Calculated properties

Crystal & Symmetry & Theory & V/N [A^3/atom] \\
\hline
Mn$_4$Co$_2$GaSi & P$\bar{4}$m2 & PET-OMat-S (machine-learned potential) & 11.5 \\